{"compound": "monoclinic In2GaAl2P5", "space_group": "Cm", "system": "biaxially strained by -3% in the (010) plane, cell otherwise fixed", "method": "WC", "calculated electronic band gap [eV]": 1.3}
{"compound": "tetragonal NbAg", "space_group": "P4/mmm", "system": "(001) in-plane biaxial strain of +3%", "method": "DFT-PBE", "calculated electronic band gap [eV]": 0.0}
{"compound": "GeTe", "system": "2D sheet, in-plane strain: +1%, biaxial", "method": "HSE03", "calculated electronic band gap [eV]": 0.9}
{"compound": "Zn2SbBr", "space_group": "R3m", "system": "on the lattice of Zn2AsBr", "method": "DFT (LDA)", "calculated electronic band gap [eV]": 0.0}